Simulation summary

At the r2SCAN+D3(BJ) level, the Te_S defect (6-fold site) in ikunolite (Bi4S3) (substituted fraction x = 1/12) shows a length of lattice vector a of 4.187 Å, a c of 40.07 Å, a ⟨d⟩ from the doped site to its 6 NNs of 3.122 Å and a volume change per atom of 1.572 %.
At the DFT (r2SCAN) level, Cd5ZnSTe5 [P3m1] shows a length of lattice vector a of 4.496 Å and a c of 22.20 Å.
According to DFT (r2SCAN), the Pt_Co defect (next to 9 Co and 3 Mo) in MoCo5 [P-62m] (substituted fraction x = 1/30) (remark: doubtful) has a length of lattice vector a of 4.400 Å, a c of 4.115 Å, a ⟨d⟩ from the doped site to its 12 NNs of 2.576 Å and a volume change per atom of 1.583 %.
At the DFT (r2SCAN) level, the Si_Al defect in beta-Mn-type Mo3Al2C (substituted fraction x = 1/8) shows a length of lattice vector a of 6.841 Å, a ⟨d⟩ from the doped site to its 12 NNs of 2.703 Å and a volume change per atom of -0.536 %.
At the DFT (r2SCAN) level, the Cd_Ge defect in L12 Ni3Ge [Pm-3m] (substituted fraction x = 1/8) shows a length of lattice vector a of 3.552 Å, a ⟨d⟩ from the doped site to its 12 NNs of 2.581 Å and a volume change per atom of 1.676 %.
At the DFT (r2SCAN) level, the Fe_Cr defect in Zr3CrAl2C2 [P3m1] (substituted fraction x = 1/4) shows a length of lattice vector a of 3.246 Å, a c of 14.00 Å, a ⟨d⟩ from the doped site to its 3 NNs of 2.089 Å and a volume change per atom of -0.662 %.
At the DFT (r2SCAN) level, the Ga_Co defect (site 2 of 2) in Co3Ni [I4/mmm] (substituted fraction x = 1/24) shows a length of lattice vector a of 3.530 Å, a c of 6.913 Å, a ⟨d⟩ from the doped site to its 12 NNs of 2.518 Å and a volume change per atom of 0.762 %.
At the DFT (r2SCAN) level, the Au_Co defect (next to 8 Co and 4 Fe) in FeCo2Ni2 [I4mm] (substituted fraction x = 1/18) shows a length of lattice vector a of 2.491 Å, a c of 17.77 Å, a ⟨d⟩ from the doped site to its 12 NNs of 2.576 Å and a volume change per atom of 1.547 %.
At the DFT (r2SCAN) level, the In_Sb defect in A15 Ti3Sb (substituted fraction x = 1/8) shows a length of lattice vector a of 5.212 Å, a ⟨d⟩ from the doped site to its 12 NNs of 2.944 Å and a volume change per atom of 0.262 %.
According to DFT (r2SCAN), the Cl_O defect (site 2 of 8) in MgNb3O8 [Cm] (dopant: Cl, 4.17%) has a length of lattice vector a of 12.79 Å, a unit-cell parameter b of 3.934 Å, a c of 6.789 Å, a ⟨d⟩ from the doped site to its 3 NNs of 2.496 Å and a volume change per atom of 2.612 %.
At the DFT (r2SCAN) level, LaPdGa [P31m] shows a length of lattice vector a of 7.293 Å and a c of 4.235 Å.
According to DFT (r2SCAN), SrCaHf2O6 [Imm2] has a length of lattice vector a of 5.761 Å, a unit-cell parameter b of 8.043 Å and a c of 5.728 Å.
At the DFT (r2SCAN) level, Al4TiO8 [C2/m] shows a length of lattice vector a of 11.72 Å, a unit-cell parameter b of 2.935 Å and a c of 9.248 Å.
At the DFT (r2SCAN) level, Au2AgTe4 [C2/c] shows a length of lattice vector a of 10.38 Å, a unit-cell parameter b of 14.32 Å and a c of 7.341 Å.
At the hybrid DFT (HSE06) level, Pb3CdS4 [Imm2] shows a length of lattice vector a of 4.035 Å, a unit-cell parameter b of 8.298 Å, a c of 12.48 Å, a volumetric mass density of 6.850 g cm⁻³, a mean nearest-neighbor separation of 2.680 Å and a minimum nearest-neighbour distance of 2.590 Å.
According to DFT (r2SCAN), the Ga_Zn defect in Pd2AgZn [P4/mmm] (dopant: Ga, 12.5%) has a length of lattice vector a of 2.954 Å, a c of 6.875 Å, a ⟨d⟩ from the doped site to its 8 NNs of 2.570 Å and a volume change per atom of 0.136 %.